When CaAg3Al3 in P21/m is calculated with r²SCAN, the optical dielectric constant (real part, 633 nm) is -6.4 and the imaginary permittivity ε″ at 633 nm is 28.
When spinel Cu$_{2}$GeO$_{4}$ in I4$_{1}$/amd, No. 141 is calculated with r²SCAN, the G-modulus is 55.2 GPa, the Young's modulus E is 142 GPa, the ν is 0.28, the theoretical density is 5.79 g/cm³, the bulk modulus of elasticity is 69.4 GPa and the Ranganathan–Ostoja-Starzewski anisotropy index is 3.1.
We ran r²SCAN on Co$_{6}$RhPt in P4/mmm, No. 123 and found that its Rh atomic magnetic moment μ(Rh) is 0.83 μB and its Pt atomic magnetic moment μ(Pt) is 0.38 μB.
When Pb$_{3}$Zn$_{3}$(TeO$_{6}$)(PO$_{4}$)$_{2}$ in P321, No. 150 is calculated with r²SCAN, the G-modulus is 33.6 GPa, the Young's modulus E is 89.3 GPa, the ν is 0.33, the theoretical density is 6.44 g/cm³, the bulk modulus of elasticity is 85.4 GPa and the Ranganathan–Ostoja-Starzewski anisotropy index is 0.05. Experiment gives it a density of 6.469 g/cm³ (trigonal, X-ray density, X-ray diffraction).
When MnZnAl$_{2}$ in I4/mmm, No. 139 is calculated with r²SCAN, the formation energy is -0.21 eV atom⁻¹.
When Cu$_{2}$Au$_{8}$Al in C2/m, No. 12 is calculated with r²SCAN, the σ$_{abs}$/V for a small spherical nanoparticle in water at λ = 400–700 nm is 28 μm²/μm³ and the σ$_{abs}$/V for a small spherical nanoparticle in water at λ = 700–1350 nm is 1.7 μm²/μm³.
When Mg$_{2}$Pt$_{2}$Ga in C2/c, No. 15 is calculated with r²SCAN, the plasma frequency is 3.97 eV, the square root of the mean-square Fermi velocity is 6.94 ×10⁵ m/s, the product of resistivity and mean free path is 24.3 ×10⁻¹⁶ Ω m², the min. plasma freq. is 3.06 eV, the maximum Drude plasma frequency is 5.35 eV and the ρ$_{0λ}$ along the best axis is 14.9 ×10⁻¹⁶ Ω m².
We ran r²SCAN on HfCo$_{4}$Ir in F$\bar{4}$3m, No. 216 and found that its avg. Bader vol. (Hf) is 12.1 Å³, its avg. Bader vol. (Co) is 11.2 Å³ and its avg. Bader vol. (Ir) is 19.5 Å³.
When Zr3Ta2Ga3 in P63/mcm is calculated with r²SCAN, the color coordinate L* is 79, the CIELAB red-green coordinate a* is -1, the yellowness (b*) is 7 and the chroma (C*$_{ab}$) is 7.
We ran r2SCAN+rVV10 on thallium monotelluride in I4/mcm, No. 140 and found that its theoretical fundamental gap including spin–orbit effects is 0.00 eV.
We ran r2SCAN shifted to the HSE06 gap on RbNa$_{2}$Cd$_{2}$F$_{7}$ in I4/mmm, No. 139 and found that its energy at which direct absorption first reaches 1 per micrometre is 6.96 eV, its theoretical optical absorption onset relative to E$_{g}$ is 1.57 eV, its energy at which direct absorption first reaches 10 per micrometre is 7.31 eV, its direct contribution to the absorption coefficient at 589 nm is 0.00 per μm and its ideal solar conversion efficiency of a 0.5 micron thick PV cell without phonon-assisted absorption is 0.0 %.
When BiFeO(AsO4) in P-1 is calculated with r2SCAN+U, the largest spin magnetic moment in an atom-centered sphere is 3.43 μB.
We ran r²SCAN on bismuth orthoborate in Pna2$_{1}$, No. 33 and found that its electron density-of-states effective mass is 1.7 m_e, its effective density of states in the conduction band at 300 K is 5.7e+19 cm^-3, its E$_{CB2}$ − E$_{CB1}$ is 0.27 eV, its hole effective mass is 1.7 m_e, its density of states effective mass of holes is 3.3 m_e and its hole effective density of states (Nv) at 300 K is 1.5e+20 cm^-3.
When SrMg$_{9}$Ag$_{2}$ in I4$_{1}$/amd, No. 141 is calculated with r²SCAN, the plasma frequency is 3.75 eV, the square root of the mean-square Fermi velocity is 5.15 ×10⁵ m/s, the product of resistivity and mean free path is 19.6 ×10⁻¹⁶ Ω m², the min. plasma freq. is 2.89 eV, the maximum Drude plasma frequency is 4.12 eV and the ρ$_{0λ}$ along the best axis is 16.8 ×10⁻¹⁶ Ω m².
We ran r²SCAN on xenotime erbium(III) phosphate and found that its 5d orbital population per Er atom (occupied states) is 1.2, its occupied Er 5d band center relative to the valence band maximum is -3.45 eV, its 3p orbital population per P atom (occupied states) is 1.0, its occupied P 3p band center relative to the valence band maximum is -5.08 eV, its 2p orbital population per O atom (occupied states) is 5.0 and its occupied O 2p band center relative to the valence band maximum is -2.64 eV.
When TiNbNi$_{2}$Si$_{4}$ in P4mm, No. 99 is calculated with r²SCAN, the color coordinate L* is 77, the CIELAB red-green coordinate a* is -3, the yellowness (b*) is 2 and the chroma (C*$_{ab}$) is 3.